Simulation summary

Within HSE06, Ti3Mn [Immm] is found to have a minimum optical phonon frequency ω_min at the Γ point (imaginary modes negative) of 84.72 cm^-1. ZnMg2Si [Amm2, #38] was studied in r2SCAN-L, where its near-Fermi-level density of states (DOS, window half-width ≈ 0.2 eV) equals 0.278 states/eV per atom and its mean Fermi velocity ⟨vF⟩ equals 8.554 10⁵ m/s. Within r2SCAN+D3(BJ), GaNaSTe [P-3m1, #164] (same cell size and shape as InGaSTe) (remark: without LO-TO splitting) is found to have a highest phonon wavenumber at q = 0 (without LO–TO splitting) of 259 cm^-1. TaHfAlO6 [P42nm, #102] was studied in PBEsol, where its computed band gap equals 2.8 eV.